Computed values

- an interstitial O2 molecule in amorphous InGaZnO4 of low density (5.24 g/cm³): HSE06 hybrid DFT (remark: a learned potential made the glass; not checked against measurements; only 4 of 8 sites gave a value; it may sooner change its charge at most sites; a lower hop is often missed; one hop doesn't show how mobile it is; the sites that gave a value needn't be typical) standard deviation over sites beside voids of the lowest single-hop barrier (charge 0, O2 moves to another place) 0.67 eV
- an interstitial N2 molecule in amorphous In-Zn oxide (In:Zn = 1:2): HISS (remark: a learned potential made the glass; not checked against measurements; a lower hop is often missed; one hop doesn't show how mobile it is) standard deviation over sites beside voids of the lowest single-hop barrier (charge 0, N2 moves to another place) 0.79 eV
- molecular O₂ trapped interstitially in an amorphous In/Ga/Zn oxide, In:Ga:Zn = 1:3:2: HSE06 hybrid DFT (remark: a learned potential made the glass; not checked against measurements; it may sooner change its charge at most sites; a lower hop is often missed; one hop doesn't show how mobile it is; the sites that gave a value needn't be typical) standard deviation over sites beside voids of the lowest single-hop barrier (charge 0, O2 moves to another place) 1.25 eV